Computed values

Q: What does LAK give for B2 PdAl (Pm-3m) (r2SCAN structure)?
A: The resistivity–mean free path product, constant-λ approximation is 8.12 ×10⁻¹⁶ Ω m².

Q: What does HSE06 give for interstitial C diffusion in beta-silicon nitride (path: the lowest for long-range travel along one line, charge -2) (remark: not checked against measurements)?
A: The lowest principal value of the migration dipole tensor, P_saddle − ⟨P_ground⟩ with the ground state averaged over its orientations (positive when it dilates the lattice) is -16.9 eV, the second-largest eigenvalue of the migration dipole tensor P_sad − ⟨P_gs⟩, ground state averaged over its orientations, positive sign for dilation is -2.1 eV and the highest principal value of the activation elastic dipole tensor (saddle point minus orientation-averaged ground state, positive for expansion) is 10.5 eV.

Task: estimate the RPBE on rescaled rev-vdW-DF2 geometries result for F in place of one Ru atom 0.8 Å below the stepped Ru(10-15) surface (F relaxes off the site) (remark: the same calculation in rev-vdW-DF2 missed its lab check on pure metals; metastable, as the impurity lies lower away from the site).
Answer: reaction energy for substituting F for Ru, consuming HF(g) and yielding ½ H2(g) and Ru(s) 1.28 eV and ΔE_seg (this site minus the equivalent site at 3.9 Å depth) -3.38 eV

Q: What does PBEsol on r²SCAN geometries give for Al impurity in tungsten (Im-3m, no. 229) (remark: the same calculation in r2SCAN missed its lab check on differences between solutes)?
A: The equilibrium activation enthalpy of vacancy-assisted diffusion, with its most stable site as the zero of energy is 5.19 eV.

Task: estimate the PBEsol ΔSCF on r²SCAN+rVV10 geometries result for a C atom (in C5H4; bonded to 2 C, and to 2 Mo of the surface) of the adsorbed product of the step C5H5* → C5H4* + H* (earlier: Cp is adsorbed alone) on clean Mo(110) surface (0.89 nm⁻² coverage) (remark: not checked against measurements; the product may have lower forms).
Answer: core-level C 1s binding-energy shift (relative to C bonded to H and 2 C in gaseous CpH, 1.35 and 1.46 Å from its heavy neighbours, after adding the adsorbate-free surface's work function) -1.58 eV

Task: estimate the ωB97M-V//ωB97X-D3(BJ) result for the gas-phase dissociative ionization e⁻ + S2 → S⁺ + S + 2 e⁻ (parent molecule: disulfur) (remark: not checked against measurements).
Answer: thermochemical onset at 0 K 14.87 eV

Task: estimate the ωB97M-V/SMD//B3LYP-D4 result for Si-Ge bond breaking by H2F3⁻(aq) in SiGe modeled as a Si(GeH3)(OH)2-GeH3 cluster (associative attack at 1 molar etchant, with 3 more water molecules included explicitly) (remark: this method missed its lab check).
Answer: electronic energy of the third intermediate relative to the separated reactants (with the bond broken and a new group on the center) -41.8 kJ/mol, electronic energy of the fourth transition state relative to the separated reactants (5 H transfers) -23.4 kJ/mol and product complex (PC) electronic energy relative to infinitely separated reactants -161.5 kJ mol⁻¹

Task: estimate the transition-state theory on optB88-vdW//r²SCAN+rVV10 result for the reaction O-H* + MoO2Cl2 → O-MoO2Cl* + HCl at a full inhibitor layer of acetylacetone (enol) (bound by Hacac + OH* → C5H7O2* + H2O; 0.7 per nm²) on SiOCH, modeled as methylated amorphous SiO2 with 2.8 Si-CH3 and 1.4 OH per nm² (1.45 nm² slab cell, gas phase at 10 Pa) (remark: not checked against measurements; one patch of a glass that a learned potential made; the slab may have a lower form; with estimated vibrations).
Answer: Arrhenius activation energy for reaction from the adsorbed state (400 °C) 1.89 eV, log k (base 10, k in s⁻¹) for the surface reaction from the adsorbed state at 400 °C -1.8, common logarithm of the rate coefficient for the reverse process (per second) at 400 °C 4.7, log10 of the rate coefficient for desorption of the gaseous product in s⁻¹ at 400 °C 12.5 and base-10 logarithm of the reactive sticking coefficient, 400 °C -14.7

Task: estimate the DD-r²SCAN result for the point defect Ni(i) in 4H-silicon carbide (lowest formation energy configuration for each q) (remark: not checked against measurements).
Answer: lowest principal value of the elastic dipole tensor for q = +2, E_F = E_VBM (positive = expansive) 2.5 eV, intermediate principal value of the elastic dipole tensor (positive = expansive) for charge state +2, Fermi level at the VBM 15.4 eV and largest eigenvalue of the defect force-dipole tensor at charge +2, with the Fermi level at the valence band edge (positive when the defect expands the lattice) 15.4 eV

Q: What does B2GP-PLYP-D3(BJ)//ωB97X-D3(BJ) give for the gas-phase dissociative electron attachment e⁻ + BH(OtBu) → BH + OtBu⁻ (remark: not checked against measurements)?
A: The thermochemical onset at 0 K is 3.47 eV.

Q: What does r²SCAN+rVV10 give for a freestanding (01-12)-oriented α-Al2O3 (corundum structure, R-3c) film 8 cation layers thick (indexed on a 4.8 × 4.8 × 13.0 Å cell, 2×2 cell, bare, doped with 1 Y for Al per 97 Å² cell, dopants in the outermost cation layer) (remark: not checked against measurements)?
A: The mean effective co-ordination number of yttrium is 4.1, the ⟨d_bond⟩ of Y is 2.160 Å, the mean net atomic charge of Y from Bader analysis is 2.21 e and the change in bond vectors far from the dopant atoms (mean) is 0.00 Å.

Q: What does CCSD(T)//ωB97X-D3(BJ) give for the gas-phase EI fragmentation BClBr2 + e⁻ → [BClBr]⁺ + Br + 2e⁻ (remark: not checked against measurements)?
A: The thermochemical onset at 0 K is 11.43 eV.